DFT results

At the r2SCAN+D3(BJ) level, C2H6Cl5SeTa (space group Cmc21, orthorhombic) ((001)-plane biaxial strain: +1%) shows a calculated minimum direct energy gap of 2.531 eV.
Experimentally, ZnS (sphalerite, F-43m) has a band gap of 3.54 eV (298 K). According to DFT-HSE06, ZnS (space group P63mc) has a calculated minimum direct energy gap of 3.402 eV.
According to DFT-PBEsol, ordered LaTa0.5Nb0.5O4 (space group C2, monoclinic) ((100)-plane biaxial strain: +1.6%) has a calculated minimum direct energy gap of 3.941 eV.
At the DFT-HSE06 level, AuVF6 (space group R-3, rhombohedral) shows a calculated minimum direct energy gap of 2.018 eV.
According to B1WC, S (space group P21/c, monoclinic) (at 4 GPa) has a calculated minimum direct energy gap of 3.108 eV.
According to GW (G₀W₀@r2SCAN), Sr2PbH8 (space group C2/m, monoclinic) has a calculated minimum direct energy gap of 3.083 eV.
According to DFT-PBEsol, ordered In0.4Al0.6As0.2P0.8 (space group R3m, rhombohedral) ((0001)-plane biaxial strain: -0.8%) has a calculated minimum direct energy gap of 1.063 eV.
According to DFT-HSE06, ordered SrAgP0.5Sb0.5 (space group P-6m2, hexagonal) (remark: doubtful) has a calculated minimum direct energy gap of 0.230 eV.
According to GW (G₀W₀@HSE06), ordered CdBe2Se1.5Te1.5 (space group P3m1, trigonal) has a calculated minimum direct energy gap of 1.710 eV.
According to DD-r2SCANH, Cs2ScAgCl6 (space group Fm-3m, cubic) has a calculated minimum direct energy gap of 6.541 eV.
At the GW (G₀W₀@r2SCAN) level, La3Ag3Bi4 (space group I-43d) shows a calculated minimum direct energy gap of 1.042 eV.
At the DFT-PBEsol level, CuAlF4 (space group P-43m) (at 6 GPa) shows a calculated minimum direct energy gap of 0.603 eV.
According to DFT-HSE06, Sr5PbSe6 (space group P-31m, trigonal) has a calculated minimum direct energy gap of 3.240 eV and a reciprocal of the direction-averaged inverse hole effective mass of 0.569 m₀.
According to rVV10, C22H12S4 (space group P-1, triclinic) (at 1 GPa) (remark: doubtful: the cell isn't fully relaxed) has a calculated minimum direct energy gap of 1.503 eV.
At the B3PW91 level, Cu2CdSnTe4 (space group I-42m) (+1.2% biaxial strain in the (110) plane) shows a calculated minimum direct energy gap of 0.818 eV.
At the DFT-HSE06 level, BaCa2CdSi2O8 (space group P-3m1) shows a calculated minimum direct energy gap of 5.752 eV.
At the rVV10 level, C2Cl4N3P (space group Cmcm) (at 2 GPa) shows a calculated minimum direct energy gap of 3.348 eV.
According to WC, Ge3SSeTe (space group Cm) has a calculated minimum direct energy gap of 0.292 eV.
According to DFT-HSE06, Al2SSe2 (space group Immm) has a calculated minimum direct energy gap of 1.821 eV.
At the DFT-r2SCAN level, Ga2TaPO8 (space group Cmmm) (at 6 GPa) shows a calculated minimum direct energy gap of 2.040 eV.
At the DD-PBE0 level, C32H34N2O2S2 (space group P-1, triclinic) (at 3 GPa) shows a calculated minimum direct energy gap of 2.176 eV.
When InN (wurtzite, P63mc) is measured, the band gap is 0.69 eV (0 K). At the TASK level, InN (space group P63/mmc, hexagonal) shows a calculated minimum direct energy gap of 0.198 eV.
At the CAM-B3LYP level, ordered Al0.5Ga0.5Sb0.75As0.25 (space group P3m1, trigonal) shows a calculated minimum direct energy gap of 3.092 eV and a 50th-percentile optical transition energy of 6.678 eV.
At the rev-vdW-DF2 level, Bi3InS6 (space group R3m, rhombohedral) shows a calculated minimum direct energy gap of 0.725 eV.